Computed values

| crystal | system | theory | result |
|---|---|---|---|
| Hf-doped layered hexagonal AlN with charge-compensating cation vacancies (Hf on 6.25%, vacancies on 2.08% of cation sites), layers held flat | ε$_{xx}$ = ε$_{yy}$ = +1% referred to the wurtzite phase's (0001) plane, one SQS realization, Al$_{44}$Hf$_3$N$_{48}$ | r2SCAN+rVV10 | effective coordination number of Al 3.7; mean bond length of Al 1.851 Å; effective coordination number of Hf 4.5; mean bond length of Hf 2.023 Å; effective coordination number of N 3.6; mean bond length of N 1.859 Å |
| Al$_{0.75}$Sc$_{0.25}$N, layered hexagonal, buckling suppressed by constraint, cation-site dopants Zn (8.33%) and Ti (8.33%) | no applied stress, one SQS realization with cell contents Al$_{28}$Sc$_{12}$Ti$_4$Zn$_4$N$_{48}$ | r2SCAN+rVV10 | effective coordination number of Al 4.5; mean bond length of Al 1.965 Å; effective coordination number of Ti 4.6; mean bond length of Ti 1.980 Å; effective coordination number of Sc 4.9; mean bond length of Sc 2.111 Å |